compound & space group & case & method & result \\
\hline
Ru5 Sc4 Ta1 & P4/mmm, no. 123 & - & r2SCAN+rVV10 & net spin moment 0.00 Bohr magnetons per atom \\
Ca1 Cu5 & P6/mmm, no. 191 & ISPIN = 1 & DFT-r2SCAN & volume per atom 14.7 Å³ per atom \\
O12 Y4 Zr3 & P1̄, no. 2 & - & the study of doping limits (r2SCAN, against HSE06's band edges) & upper limit of the Fermi level under n-type doping, measured down from the CBM 1.00 eV; lowest Fermi level attainable by p-type doping, referenced to the VBM 1.79 eV \\
Mg2SnS4 & Pnma & - & r2SCAN+rVV10 & modulus of elasticity in shear 29 GPa; Young's modulus (Y) 75 GPa \\